Computed values

We ran DFT-HSE06 on antiperovskite Ca3SnO in Pm-3m (at 0.5 GPa) and found that its calculated minimum direct band gap is 0.437 eV.
When orthorhombic FeCaOTe in Cmcm, #63 is calculated with DFT-HSE06, the mass density is 4.790 g/cm^3, the mean nearest-neighbour (NN) spacing is 2.312 Å, the lattice parameter along the a axis is 4.077 Å, the b-axis length is 6.188 Å, the cell parameter along the c axis is 6.892 Å and the lattice parameter β (conventional cell) is 107.2 deg.
When trigonal ordered Cd₀.₁₂₅Hg₀.₃₇₅Zn₀.₅Se in P3m1, #156 is calculated with DFT-HSE06, the calculated minimum direct band gap is 0.699 eV.
We ran DFT-r2SCAN on tetragonal In₈N₇Sb in P4̄m2, #115 and found that its modulus of rigidity (Hill average) is 44.35 GPa, its Young's modulus (Voigt–Reuss–Hill average) is 117.8 GPa, its elastic stiffness constant C11 is 185.2 GPa, its elastic stiffness constant C12 is 63.47 GPa, its elastic stiffness constant C13 is 96.59 GPa and its elastic stiffness constant C33 is 144.8 GPa.
We ran DFT-r2SCAN on tetragonal RuMn₄Nb₅ in P4/mmm, #123 and found that its lattice parameter along the a axis is 3.071 Å, its cell parameter along the c axis is 15.40 Å, its mass density is 8.979 g/cm^3, its mean nearest-neighbour (NN) spacing is 2.644 Å, its shortest Mn–neighbor distance in the first coordination shell is 2.621 Å and its maximum distance from Mn to its first-shell neighbors is 2.669 Å.
We ran DFT-HSE06 on triclinic Ga₂ZnSSe₃ in P1, #1 and found that its lattice parameter along the a axis is 5.525 Å, its b-axis length is 5.547 Å, its cell parameter along the c axis is 6.651 Å, its mass density is 4.752 g/cm^3 and its mean nearest-neighbour (NN) spacing is 2.359 Å.
When trigonal Ta₂FeBa₃O₉ in P3̄m1, #164 (+3% biaxial strain in the (0001) plane) is calculated with DFT-r2SCAN (remark: doubtful: the cells may be in different spin or electronic states, so their differences needn't come from the stated change), the shortest Ta–neighbor distance in the first coordination shell is 1.936 Å.
When CaTe in R-3m is calculated with HSE06+D3(BJ), the calculated minimum direct band gap is 2.990 eV and the harmonic mean of the directional hole effective masses is 0.543 m_e.